DFT results

Within PBEsol, LiNaMoSe4 (space group I-4) is found to have a theoretical band gap of 1.06 eV.
Within MS1, MgCdNb2S7 (space group C2) is found to have an electron effective mass m* of 0.55 m₀.
Within PBEsol, Sr3Zn3BiAs2H3 (space group R3) (at 5 GPa) is found to have a mean atomic volume of 17.6 Å³/atom.
MgLu2GeO6 (space group R3) was studied in PBEsol, where its mean atomic volume equals 11.1 Å³/atom.
Ir2Ga3 (space group P-3m1) was studied in LAK, where its theoretical band gap equals 0.00 eV.
Pb5Se4Te (space group R-3m) (at 6 GPa) was studied in GFN1-xTB (tight binding) (remark: without LO-TO splitting), where its highest-frequency Γ mode without LO–TO splitting equals 200 cm-1.
AgAlGeSe3S (space group P1) was studied in r2SCAN+D3(BJ) (remark: doubtful: it includes the strain energy of another functional's geometry), where its formation energy from the elements equals -0.59 eV per atom.
FrAgS (space group Cmcm) was studied in r2SCAN, where its static relative permittivity equals 7.3.
In2SiGeS6 (space group Cm) was studied in LDA, where its formation energy from the elements equals -0.58 eV per atom.
BeZn5Te6 (space group P3m1) was studied in r2SCAN (remark: without LO-TO splitting), where its highest-frequency Γ mode without LO–TO splitting equals 456 cm-1.
Within r2SCAN, In3Ga3SbAs5 (space group Pmm2) is found to have a lowest optical phonon frequency at Γ (imaginary shown as negative) of 45.16 cm-1.
Within AFQMC, Be4S3O (space group P-43m) is found to have an E_coh of 4.775 eV per atom.
MnFe2Ni (space group R-3m) was studied in rev-vdW-DF2, where its magnetic moment equals 2.18 μB/atom.
Within PBEsol, wurtzite boron nitride (+2.25% [1-100]/[11-20] shear strain) is found to have an E(ε) − E(0) of 3.755 meV atom⁻¹ and a shear stress of 9.099 GPa.
Cs2ThIBr5 (space group Cm) was studied in LC-ωPBE, where its theoretical band gap equals 9.94 eV.
Within r2SCAN+D3(BJ), NbHfS4 (space group P-6m2) is found to have a lowest optical phonon frequency at Γ (imaginary shown as negative) of 22.45 cm-1.
Zr2S (space group P63/mmc) was studied in LDA, where its density of states within about 0.2 eV of the Fermi energy equals 0.429 states/eV per atom.
AgHg2GaSe4 (space group I-42m) was studied in PET-OMat-S+D3(BJ) (machine-learned potential), where its formation energy from the elements equals -0.27 eV per atom.
Y2ScGaN4 (space group R3m) was studied in HSE06, where its theoretical band gap equals 1.54 eV.
Within r2SCAN, TaWMoP3 (space group Cm) is found to have a room-temperature resistivity of 17.7 μΩ·cm.
Ti2GaN (space group R-3m) (at 20 GPa) was studied in TM, where its mean atomic volume equals 11.7 Å³/atom.
Within r2SCAN, Li2Na2ZrS3Se (space group P1) (remark: doubtful: two programs disagree under PBEsol) is found to have a lattice parameter along the a axis of 6.734 Å.
Within r2SCAN, Si2Sb2Te3Se3 (space group P1) is found to have an electron effective mass m* of 0.17 m₀.
Within MACE-MPA-0 (machine-learned potential), InB3Sb2As2 (space group Amm2) is found to have a mean atomic volume of 19.5 Å³/atom.